| formula | space group | system | functional | result |
|---|---|---|---|---|
| CoZr2O5 | Cmcm | - | r²SCAN+U | energy of formation -3.13 eV/atom |
| rhombohedral BiAlO3 | R3c | - | r²SCAN+rVV10 | flatness of the equilibrium shape 1 |
| Ga2Si2O7 | P2_1/c | - | DD-r²SCANH with spin-orbit coupling | excess of the least direct gap over the band gap by DD-r2SCANH 0.03 eV |
| Mg2InPN4 | Pmn2_1 | - | r2SCAN meta-GGA | shear modulus 84 GPa; Young's modulus 213 GPa |
| V4MoMn (102) | P4/mmm | - | r2SCAN meta-GGA | surface energy 2.66 J/m2 |
| CsKGeS2 | P-1 | - | r²SCAN+rVV10 | volume 33.2 Å³/atom |
| Sr3Al2P4 | C2/c | - | r²SCAN+rVV10 | volume 24.6 Å³/atom |
| MgNiGe | Pnma | - | r2SCAN meta-GGA | energy of the cheapest swap of two unlike atoms 2.00 eV |
| Ca3AlAs3 | Pnma | - | r2SCAN meta-GGA | density 3.60 g/cm³; energy above competing phases -32 meV/atom; cohesive energy 3.91 eV/atom |
| In2TeSe4 | I4/m | neutral Te vacancy, Te-rich | r²SCAN+rVV10 | defect formation energy 2.23 eV |
| Hf15ReO32 | Cm | - | HSE06 hybrid DFT | theoretical band gap 2.68 eV |
| PrHf4N6 | Cmcm | - | r2SCAN meta-GGA | energy of formation -1.91 eV/atom |
| Cu5Au7 (30-1) | C2/m | - | r2SCAN meta-GGA | work function 4.98 eV |
| Pt17MoO36 (01-11) | P-3m1 | - | r²SCAN+rVV10 | surface energy 1.50 J/m2 |
| Ag2Ga2Te3Se | C2 | - | G0W0 with spin-orbit coupling | theoretical band gap 1.18 eV |
| K2Na2NbW3O12 | Pmm2 | neutral missing O atom, in the oxygen-rich limit | r2SCAN meta-GGA | defect formation energy 5.97 eV |